DFT results

An Al vacancy defect neighboring a substitutional Si impurity at the Al site in α-aluminium oxide (charge 0, C3 symmetry, atom: the defect's Si, with 6 O as neighbours) was studied in PBEsol at r2SCAN's lattice, where its highest single-atom vibrational wavenumber with all other atoms frozen equals 499 cm⁻¹.
A substitutional C impurity at the B site neighboring a substitutional Be impurity at the B site in h-boron nitride (at the measured lattice, charge -1, Cs symmetry, atom: the defect's C, with 3 N as neighbours) was studied in r²SCAN, where its highest single-atom vibrational wavenumber with all other atoms frozen equals 1189 cm⁻¹, its second-highest vibrational wavenumber from the single-atom partial Hessian (all other atoms frozen) equals 1096 cm⁻¹ and its Einstein wavenumber along the softest principal axis (all other atoms fixed) equals 99 cm⁻¹.
Within r²SCAN, a substitutional O impurity at the F site neighboring a substitutional La impurity at the Ca site in cubic calcium fluoride (charge 0, C3v symmetry, atom: the defect's O, with 1 La, 3 Ca and 6 F as neighbours) is found to have a highest single-atom vibrational wavenumber with all other atoms frozen of 503 cm⁻¹, a second-highest vibrational wavenumber from the single-atom partial Hessian (all other atoms frozen) of 374 cm⁻¹ and an Einstein wavenumber along the softest principal axis (all other atoms fixed) of 374 cm⁻¹.
A substitutional F impurity at the As site in zinc-blende gallium(III) arsenide (space group F-43m, cubic) (charge +2, C2v symmetry, atom: the defect's F, with 2 Ga as neighbours) was studied in r²SCAN, where its highest single-atom vibrational wavenumber with all other atoms frozen equals 222 cm⁻¹, its second-highest vibrational wavenumber from the single-atom partial Hessian (all other atoms frozen) equals 205 cm⁻¹, its Einstein wavenumber along the softest principal axis (all other atoms fixed) equals 157 cm⁻¹ and its largest wavenumber from the one-atom partial Hessian (rest of the 64-site supercell frozen, one k-point) equals 226 cm⁻¹.
C on Si's site next to P on Si's site in 4H-SiC (space group P63mc) (4H polytype, charge -1, C1 symmetry, atom: the defect's C, with 3 C as neighbours) was studied in r²SCAN (remark: further local modes may be missing), where its highest single-atom vibrational wavenumber with all other atoms frozen equals 757 cm⁻¹, its second-highest vibrational wavenumber from the single-atom partial Hessian (all other atoms frozen) equals 741 cm⁻¹ and its Einstein wavenumber along the softest principal axis (all other atoms fixed) equals 475 cm⁻¹.
Within r²SCAN, a substitutional Si impurity at the Hf site neighboring a substitutional Si impurity at the Hf site in polar orthorhombic hafnium dioxide (space group Pca2₁, orthorhombic) (charge -2, C1 symmetry, atom: the defect's Si with the shorter distance to its nearest O, with 3 O, 1 Si and 1 Hf as neighbours) is found to have a highest single-atom vibrational wavenumber with all other atoms frozen of 696 cm⁻¹, a second-highest vibrational wavenumber from the single-atom partial Hessian (all other atoms frozen) of 585 cm⁻¹ and an Einstein wavenumber along the softest principal axis (all other atoms fixed) of 419 cm⁻¹.
Within r²SCAN, a substitutional Ti impurity at the Mg site neighboring a substitutional N impurity at the O site in rock-salt magnesia (charge +1, C4v symmetry, atom: the defect's N, with 1 Ti and 5 Mg as neighbours) is found to have a highest single-atom vibrational wavenumber with all other atoms frozen of 746 cm⁻¹, a second-highest vibrational wavenumber from the single-atom partial Hessian (all other atoms frozen) of 537 cm⁻¹ and an Einstein wavenumber along the softest principal axis (all other atoms fixed) of 536 cm⁻¹.
Within r²SCAN, C on O's site next to Nb on Zr's site in monoclinic ZrO2 (space group P21/c) (charge -2, at a 4-fold site of O, C1 symmetry, atom: the defect's C, with 1 Nb, 3 Zr and 2 O as neighbours) is found to have a highest single-atom vibrational wavenumber with all other atoms frozen of 754 cm⁻¹, a second-highest vibrational wavenumber from the single-atom partial Hessian (all other atoms frozen) of 613 cm⁻¹ and an Einstein wavenumber along the softest principal axis (all other atoms fixed) of 542 cm⁻¹.